rev-vdW-DF2 on r²SCAN+rVV10 geometries gives one Cl2 molecule in vitreous GeSe2 (remark: not checked against measurements; a learned potential made the glass; for the intact gas, which may also react with the glass; in some cells the gas is partly an ion, which semilocal DFT favours) a solution energy at the lowest site (from the free gas, negative if bound, median over 5 cells) of -0.66 eV.
PBE0-D3(BJ) on r²SCAN+rVV10 geometries predicts that one N2 molecule in amorphous Al3O3N (remark: not checked against measurements; a learned potential made the glass; for the intact gas, which may also react with the glass) has a solution energy at the lowest site (from the free gas, negative if bound, median over 5 cells) of 1.80 eV.
rev-vdW-DF2 on r²SCAN+rVV10 geometries gives one Ne atom in amorphous Sc2O3 (remark: not checked against measurements; a learned potential made the glass) a solution energy at the lowest site (from the free gas, negative if bound, median over 5 cells) of 0.93 eV.
r²SCAN on r²SCAN+rVV10 geometries predicts that one N2 molecule in vitreous MgSiO3 (remark: not checked against measurements; a learned potential made the glass) has a solution energy at the lowest site (from the free gas, negative if bound, median over 5 cells) of 0.56 eV.
rev-vdW-DF2 on r²SCAN+rVV10 geometries gives one Ar atom in vitreous Na2Si2O5 (remark: not checked against measurements; a learned potential made the glass) a solution energy at the lowest site (from the free gas, negative if bound, median over 5 cells) of 0.20 eV.
rev-vdW-DF2 on r²SCAN+rVV10 geometries predicts that one N2 molecule in amorphous GeO2 (remark: not checked against measurements; a learned potential made the glass) has a solution energy at the lowest site (from the free gas, negative if bound, median over 5 cells) of -0.25 eV.
rev-vdW-DF2 on r²SCAN+rVV10 geometries gives one Ar atom in vitreous MgAl2O4 (remark: not checked against measurements; a learned potential made the glass) a solution energy at the lowest site (from the free gas, negative if bound, median over 5 cells) of 1.52 eV.
rev-vdW-DF2 on r²SCAN+rVV10 geometries gives one triplet O2 molecule in amorphous As2Se3 (remark: not checked against measurements; a learned potential made the glass; the search can miss sites where the gas takes an electron or reacts) a solution energy at the lowest site (from the free gas, negative if bound, median over 5 cells) of -0.17 eV.
r²SCAN+rVV10 predicts that one H2 molecule in vitreous Y2Si2O7 (remark: not checked against measurements; a learned potential made the glass) has a solution energy at the lowest site (from the free gas, negative if bound, median over 5 cells) of -0.10 eV and a solution energy at the lowest site with zero-point energy (from the free gas, negative if bound, median over 5 cells) of 0.02 eV.